Computed values

r²SCAN predicts that the (13-41) surface of Cs6CdTl6Pb6 in R-3 (remark: perhaps lowered by a distortion) has a surface energy of 0.22 J m⁻².